crystal & symmetry & functional & heat of formation [eV atom⁻¹] & expt. \\
\hline
1H-CaAlSi & P-6m2 & BEEF-vdW & -0.37 & - \\
TiLi$_{3}$O$_{3}$F & Pmn2$_{1}$ & r²SCAN & -2.82 & - \\
PtCs$_{2}$Sb$_{2}$ & Cmcm & r²SCAN+rVV10 & -0.61 & - \\
PbCl$_{2}$ & Fm$\bar{3}$m & r²SCAN & -1.38 & PbCl2 (C23, Pnma): formation enthalpy -359.4 kJ/mol (298.15 K) \\
CdHgAsBr & Pmma & r²SCAN+rVV10 & -0.42 & - \\
UV2O8 & C2/m & r²SCAN+rVV10 & -2.74 & - \\
ordered Cs$_{0.5}$Rb$_{0.5}$N$_{3}$ & P4/mbm & r²SCAN & -0.19 & - \\
W2B2O9 & Cmm2 & r²SCAN & -2.34 & - \\
Sn$_{2}$LaSrAs$_{3}$ & R3m & r²SCAN+rVV10 & -0.96 & - \\
SnBaGe$_{4}$ & P6/mmm & r²SCAN & -0.13 & - \\
Na6OSBr2 & Fm-3m & r²SCAN & -1.46 & - \\
PtZr$_{3}$ & Pm$\bar{3}$n & r²SCAN+rVV10 & -0.59 & - \\
SbAsOS2 & P21/c & r²SCAN & -0.57 & - \\
sodium bismuth tetrafluoride & R3̄m, #166 & r²SCAN & -2.69 & - \\
Rh$_{2}$P & Fm$\bar{3}$m & r²SCAN & -0.84 & - \\
Na7P5O16 & C2/c & r²SCAN+rVV10 & -2.39 & - \\
Sn$_{3}$InBa & I4mm & r²SCAN & -0.40 & - \\
Ac2Rh3Zn & R-3m & r²SCAN & -0.61 & - \\
NaK$_{3}$O & P6$_{3}$/mmc & r²SCAN+rVV10 & -0.68 & - \\
zabuyelite (Li2CO3) & C2/c & r²SCAN & -2.02 & formation enthalpy -1213 kJ/mol (monoclinic) \\
CsP2 & P21/m & r²SCAN+rVV10 & -0.49 & - \\
Li$_{7}$N$_{2}$H & R$\bar{3}$m & r²SCAN & -0.41 & - \\
WMoB2 & Amm2 & r²SCAN & -0.45 & - \\
Pb$_{5}$I$_{2}$F$_{8}$ & R3m & r²SCAN+rVV10 & -2.19 & - \\
Rb2Au & Fm-3m & r²SCAN & -0.18 & - \\
PdICl & P21/c & r²SCAN+rVV10 & -0.49 & - \\
Ba2PCl & R-3m & r²SCAN+rVV10 & -2.00 & - \\
HfNaRbO$_{3}$ & Cmcm & r²SCAN & -2.74 & - \\
Rb$_{2}$SiTe$_{3}$ & P$\bar{1}$ & r²SCAN+rVV10 & -0.79 & - \\
Sn$_{2}$BaS$_{2}$ & P$\bar{3}$m1 & r²SCAN+rVV10 & -1.13 & - \\
GeSiBr & P$\bar{3}$m1 & vdW-DF-cx & -0.28 & - \\
Pt$_{3}$Ba$_{4}$Si & P$\bar{6}$m2 & r²SCAN & -0.69 & - \\